Q: What does r2SCAN give for the 11 non-hydroxyl O atoms (those within 4 Å of the defect) at interstitial H (charge -1; as a hydroxyl; nearest metals Zn at 2.4 Å, Zn at 2.4 Å, Ga at 2.6 Å, In at 2.9 Å and In at 3.5 Å) in low-density amorphous InGaZnO₄ (5.24 g/cm³) (remark: not checked against measurements; a learned potential made the glass; it may ionize in a larger cell; metals trap two of the electrons, and in HSE06 such forms are almost never as stable as charge +1; without the cell's charged background, about 0.2 eV higher per unit of positive charge)?
A: The average O 1s XPS binding-energy shift (initial-state approximation, referenced to the same atoms without the defect) is -0.23 eV.